Relaxed structures from a DFT study of amorphous Ti60N15O25; melt-quenched

They can include metastable forms, forms that only their symmetry keeps from distorting, and reference structures, such as a clean host or a free molecule. Many lattices were held, and may come from another functional. Learned potentials proposed many of the starting structures, and made any amorphous part.

A cell of the glass (21 N, 35 O and 84 Ti atoms), relaxed in PBEsol with its volume free:
140
Lattice="11.8654 0 0 0 11.8654 0 0 0 11.8654" pbc="T T T"
Ti 5.488 4.635 0.048
O 11.808 10.058 0.031
O 8.72 9.563 0.125
Ti 6.916 10.589 0.123
Ti 4.423 2.073 0.183
O 5.662 0.37 0.403
O 11.376 7.325 0.386
O 6.374 2.969 0.46
Ti 3.986 11.006 0.483
O 11.811 3.269 0.645
O 8.46 6.993 0.642
O 5.461 9.478 0.744
Ti 10.026 10.959 0.696
O 8.267 11.818 1.028
O 10.881 0.87 1.09
Ti 0.796 11.703 1.142
Ti 7.716 1.76 1.253
Ti 9.975 3.424 1.26
Ti 0.336 5.509 1.403
Ti 0.054 8.828 1.631
Ti 8.445 8.578 1.823
N 10.21 5.302 1.94
Ti 8.132 5.505 1.948
Ti 5.247 6.446 1.999
Ti 3.277 4.038 2.078
O 4.434 2.318 2.349
Ti 0.778 2.882 2.417
Ti 5.487 0.567 2.511
Ti 2.833 0.926 2.487
N 4.078 11.035 2.527
Ti 5.717 9.601 2.643
Ti 6.153 3.47 2.71
O 0.38 7.18 2.728
Ti 2.705 9.624 2.697
Ti 10.64 0.949 3.023
N 0.888 1.022 2.997
N 1.28 4.742 2.977
Ti 7.945 11.389 2.963
Ti 2.333 6.559 3.061
Ti 10.246 6.919 3.106
N 7.093 1.547 3.182
N 6.589 5.427 3.318
Ti 10.269 10.059 3.449
N 7.793 9.321 3.559
Ti 8.704 2.519 3.774
Ti 10.903 4.318 3.791
Ti 0.988 11.091 3.868
Ti 7.048 7.36 4.012
O 2.338 8.306 4.169
Ti 4.79 5.272 4.313
Ti 4.13 2.423 4.507
Ti 0.308 8.226 4.5
Ti 4.316 8.034 4.58
Ti 4.317 11.135 4.583
N 10.977 11.651 4.633
Ti 2.128 4.281 4.682
O 3.063 6.127 4.874
Ti 7.555 4.77 4.983
O 10.64 7.065 4.982
Ti 0.518 1.39 5.14
Ti 6.806 10.042 5.175
Ti 6.506 1.242 5.33
O 2.254 2.391 5.326
Ti 9.19 8.483 5.414
N 8.104 6.632 5.531
Ti 9.202 0.019 5.617
O 8.451 2.027 5.655
O 11.291 4.578 5.715
O 5.926 8.314 5.739
Ti 2.304 9.57 5.849
O 1.529 11.545 5.838
Ti 11.588 10.454 6.099
Ti 10.271 2.869 6.243
N 5.615 11.17 6.253
Ti 9.751 5.835 6.397
N 4.819 2.209 6.526
O 0.589 8.611 6.5
O 8.335 10.123 6.495
Ti 3.307 6.018 6.745
Ti 5.288 4.254 6.791
Ti 6.623 6.874 6.857
Ti 2.932 2.965 7.071
Ti 0.669 4.826 7.1
O 11.825 1.82 7.154
Ti 4.758 9.217 7.181
Ti 4.361 0.396 7.25
O 9.824 7.779 7.276
O 9.089 4.054 7.443
Ti 8.217 2.152 7.622
Ti 1.348 0.337 7.778
O 1.659 6.451 7.8
N 2.82 9.513 7.754
Ti 9.844 9.75 7.802
Ti 7.108 11.238 7.771
Ti 11.656 7.212 7.918
N 11.54 11.003 8.081
Ti 10.377 0.769 8.329
Ti 5.776 2.318 8.405
O 1.957 3.962 8.428
Ti 0.96 9.515 8.4
Ti 7.462 4.826 8.626
O 3.111 0.313 8.754
O 5.472 4.355 8.869
N 7.015 6.947 8.906
Ti 0.604 2.687 9.026
Ti 10.351 4.627 9.043
Ti 9.086 7.145 9.035
Ti 2.705 7.724 9.086
Ti 5.067 6.396 9.25
N 4.589 8.485 9.272
Ti 6.515 8.95 9.307
O 10.511 2.604 9.417
O 7.594 2.821 9.455
Ti 3.501 10.348 9.477
Ti 3.608 3.751 9.695
Ti 1.124 5.448 9.683
O 3.159 5.754 9.74
N 11.065 6.432 9.744
N 7.198 11.013 9.928
Ti 5.501 0.208 10.128
O 4.802 2.077 10.135
Ti 8.933 10.078 10.114
Ti 8.235 0.994 10.171
N 8.693 5.387 10.159
Ti 11.804 11.108 10.162
N 9.944 11.849 10.393
Ti 2.26 0.795 10.542
Ti 11.406 8.261 10.504
Ti 7.185 6.629 11.047
O 2.595 7.733 11.122
Ti 11.001 1.627 11.155
Ti 8.008 3.871 11.193
Ti 4.559 8.422 11.309
Ti 1.909 9.459 11.491
Ti 9.97 6.057 11.586
O 9.046 2.224 11.706
Ti 1.672 3.3 11.671
N 5.14 6.568 11.66
N 3.598 3.944 11.837
Ti 3.139 5.968 11.814

A cell of the glass (21 N, 35 O and 84 Ti atoms), relaxed in PBEsol with its volume free:
140
Lattice="11.9791 0 0 0 11.9791 0 0 0 11.9791" pbc="T T T"
Ti 6.334 0.07 0.115
Ti 4.48 2.201 0.077
Ti 6.981 5.802 0.113
Ti 4.104 5.027 0.294
O 5.229 6.742 0.298
O 1.415 7.859 0.271
Ti 1.612 3.18 0.524
N 10.889 1.068 0.634
Ti 3.362 7.593 0.685
Ti 4.307 10.118 0.727
Ti 10.138 9.289 0.985
Ti 7.43 9.383 0.995
Ti 1.203 9.787 1.042
Ti 7.357 2.429 1.192
O 1.928 1.386 1.511
N 5.591 1.337 1.599
Ti 10.282 2.682 1.671
N 11.354 10.757 1.66
Ti 8.898 7.089 1.764
Ti 9.456 11.819 1.848
Ti 0.183 7.469 1.951
O 4.583 8.524 1.996
Ti 0.168 0.596 2.06
O 0.197 3.085 2.238
Ti 5.732 6.725 2.235
O 7.459 5.683 2.333
Ti 3.902 0.199 2.396
Ti 2.635 5.391 2.379
O 8.488 3.016 2.587
N 7.404 8.203 2.646
Ti 4.868 3.072 2.704
N 10.312 8.309 2.688
Ti 11.931 5.001 2.898
Ti 6.582 11.884 2.929
Ti 1.951 2.744 3.136
Ti 9.098 4.818 3.139
Ti 3.105 9.365 3.069
O 10.623 1.352 3.23
N 1.168 8.962 3.23
Ti 11.412 9.839 3.392
Ti 5.812 9.035 3.516
O 8.482 11.949 3.605
O 3.605 1.715 3.652
O 3.333 4.13 3.708
Ti 8.591 9.554 3.701
O 2.894 11.131 4.037
N 5.45 7.071 4.2
Ti 10.3 7.083 4.241
Ti 7.516 6.878 4.347
Ti 7.792 2.679 4.418
Ti 11.25 2.909 4.431
N 5.908 3.445 4.465
N 10.659 5.004 4.479
Ti 4.841 5.19 4.526
Ti 1.479 7.218 4.501
N 6.714 10.451 4.525
Ti 10.233 0.05 4.658
Ti 5.087 1.656 4.986
N 1.139 2.442 5.032
Ti 2.396 0.866 5.127
Ti 4.704 10.897 5.082
N 8.784 8.184 5.247
O 11.717 10.676 5.222
Ti 2.102 4.283 5.344
O 3.136 6.074 5.285
Ti 1.693 9.966 5.275
Ti 7.604 0.048 5.469
O 11.705 7.721 5.54
Ti 4.068 7.87 5.51
Ti 9.13 4.738 5.743
Ti 10.402 9.285 6.036
O 2.101 8.297 6.134
Ti 11.583 5.735 6.178
Ti 7.323 9.447 6.199
N 4.05 0.551 6.289
Ti 6.237 3.8 6.455
O 8.15 3.258 6.554
Ti 9.532 1.792 6.732
Ti 0.425 2.33 7.004
Ti 4.054 5.446 7.084
Ti 8.859 7.312 7.137
Ti 0.067 11.257 7.158
Ti 5.753 0.237 7.414
O 7.744 0.858 7.375
Ti 3.421 2.241 7.391
N 9.936 5.654 7.373
N 4.485 7.32 7.455
O 8.989 9.29 7.502
Ti 2.943 11.414 7.537
Ti 0.856 8.471 7.692
Ti 5.088 9.164 7.686
O 0.6 6.535 7.834
Ti 8.765 11.214 7.901
Ti 1.496 4.847 8.002
O 5.737 4.769 8.058
N 10.711 2.449 8.241
Ti 6.308 6.666 8.236
Ti 9.452 3.956 8.322
N 1.669 2.947 8.512
N 4.639 10.911 8.539
O 3.183 5.259 8.864
Ti 10.487 9.353 8.907
Ti 11.021 6.287 8.968
Ti 11.053 0.692 9.228
O 2.226 8.739 9.161
Ti 1.798 1.162 9.333
Ti 3.477 7.199 9.262
O 7.874 3.34 9.394
Ti 7.297 1.302 9.484
Ti 6.435 10.361 9.54
O 9.095 0.534 9.586
Ti 11.896 3.455 9.719
Ti 1.194 10.358 9.721
Ti 4.48 0.591 9.754
Ti 2.957 3.54 9.935
Ti 6.297 4.425 9.949
O 10.286 4.738 10.027
Ti 3.743 9.883 10.013
N 6.918 6.344 10.112
O 0.64 0.16 10.547
Ti 8.74 10.783 10.731
O 5.86 1.592 10.775
O 4.656 3.831 10.796
Ti 5.837 7.9 10.757
Ti 8.745 7.797 10.857
N 10.224 9.392 10.926
O 3.169 6.401 11.037
N 7.303 9.255 10.955
O 5.099 10.965 11.018
Ti 8.795 3.878 11.078
Ti 11.749 8.102 11.124
Ti 9.412 1.317 11.414
O 2.541 10.262 11.55
O 0.223 4.219 11.655
Ti 1.447 5.804 11.693
Ti 11.323 11.213 11.655
Ti 2.212 0.193 11.937
O 7.012 3.836 11.899
Ti 10.779 5.552 11.922
O 8.909 5.931 11.962

A cell of the glass (21 N, 35 O and 84 Ti atoms), relaxed in PBEsol with its volume free:
140
Lattice="11.8782 0 0 0 11.8782 0 0 0 11.8782" pbc="T T T"
N 0.195 2.447 0.058
O 6.102 7.54 0.117
Ti 2.136 1.656 0.161
O 5.572 3.19 0.286
O 7.334 5.439 0.292
Ti 1.942 8.664 0.313
Ti 2.454 5.805 0.403
N 0.609 7.12 0.414
N 2.374 3.743 0.485
Ti 11.189 5.629 0.626
O 2.843 0.2 1.204
Ti 11.185 1.018 1.242
Ti 6.696 11.089 1.543
Ti 0.508 3.528 1.716
Ti 8.841 7.772 1.739
Ti 8.356 1.614 1.821
O 10.094 2.778 1.761
Ti 8.643 4.561 1.763
Ti 6.095 6.405 1.775
N 7.762 9.438 1.763
N 6.318 1.187 1.957
N 10.583 8.624 2.021
Ti 1.599 10.811 1.992
Ti 4.145 9.527 2.056
Ti 9.621 10.525 2.136
O 11.568 11.161 2.103
Ti 6.016 3.207 2.195
Ti 3.288 3.781 2.235
N 4.569 5.254 2.183
Ti 0.399 7.518 2.35
N 2.113 8.785 2.296
Ti 4.376 0.646 2.365
O 0.128 5.453 2.451
O 5.088 7.956 2.46
Ti 3.35 6.972 2.737
O 0.287 1.762 2.858
O 7.019 4.956 2.988
O 3.486 10.859 3.321
Ti 10.495 2.4 3.746
Ti 10.522 5.249 3.732
O 8.638 1.691 3.949
Ti 1.561 5.253 3.884
Ti 7.543 9.568 3.863
Ti 7.955 6.551 4.006
Ti 11.744 11.822 3.985
Ti 6.726 1.027 4.127
Ti 10.351 8.713 4.062
Ti 1.56 2.337 4.225
O 3.09 3.818 4.2
Ti 5.195 5.033 4.198
Ti 1.702 8.873 4.238
N 6.081 3.057 4.345
Ti 8.005 3.669 4.264
Ti 4.314 2.244 4.393
Ti 5.443 7.872 4.404
O 3.552 8.305 4.675
Ti 5.082 10.914 4.68
Ti 2.345 11.57 4.774
N 9.806 6.819 4.853
Ti 9.121 11.775 4.875
O 9.952 3.703 5.159
N 7.229 8.049 5.299
N 7.049 11.082 5.277
Ti 11.744 6.998 5.641
N 1.483 5.53 5.922
Ti 3.294 6.737 5.958
O 10.77 8.859 6.046
Ti 11.856 4.027 6.072
Ti 3.061 4.138 6.148
O 1.474 8.148 6.068
O 3.686 11.149 6.112
Ti 9.335 5.308 6.184
Ti 0.335 10.132 6.239
O 1.564 2.931 6.342
Ti 6.284 3.162 6.351
Ti 9.005 8.039 6.352
Ti 0.749 1.194 6.521
Ti 6.619 6.434 6.485
Ti 3.218 9.268 6.552
Ti 6.396 9.369 6.633
O 8.994 0.459 6.746
Ti 9.107 2.503 6.723
Ti 4.206 1.043 6.848
Ti 7.003 0.179 7.127
O 11.072 2.323 7.173
N 4.425 3.034 7.329
N 8.463 6.424 7.486
Ti 1.217 6.375 7.737
O 1.527 9.756 7.828
O 2.467 1.035 7.901
O 7.453 2.326 7.86
Ti 10.505 0.494 8.021
O 2.981 7.442 7.953
O 4.636 9.559 7.961
Ti 4.969 4.836 8.061
N 7.341 10.205 8.168
N 5.335 0.403 8.418
Ti 4.962 7.667 8.393
O 9.611 8.425 8.427
Ti 2.667 3.009 8.542
Ti 10.3 6.527 8.478
Ti 7.884 4.752 8.585
O 6.327 6.199 8.58
Ti 1.379 11.46 8.657
Ti 10.698 3.644 8.826
Ti 7.674 7.79 8.778
Ti 11.621 8.992 8.844
Ti 5.664 2.41 8.858
O 0.723 2.984 9.115
Ti 8.997 10.132 9.247
Ti 2.51 8.911 9.361
Ti 5.8 10.557 9.437
O 9.155 0.14 9.459
Ti 8.531 2.007 9.516
Ti 3.174 5.925 9.506
Ti 3.673 0.812 9.613
N 8.992 3.94 10.066
Ti 0.087 1.443 10.26
Ti 0.614 6.784 10.296
O 10.658 9.66 10.406
N 1.833 0.279 10.537
Ti 6.046 6.039 10.539
O 2.552 7.419 10.732
Ti 1.053 3.995 10.766
Ti 4.066 3.553 11.016
Ti 9.046 5.867 11.031
Ti 0.405 10.701 11.053
Ti 4.424 8.043 11.231
Ti 7.309 3.63 11.307
O 4.187 5.638 11.277
N 6.832 11.101 11.325
O 10.857 0.097 11.395
Ti 8.885 0.02 11.514
Ti 3.357 10.921 11.518
N 8.182 1.832 11.567
Ti 10.078 3.162 11.63
O 8.838 7.799 11.592
Ti 7.307 9.131 11.622
Ti 6.204 1.159 11.67
Ti 10.827 8.323 11.825
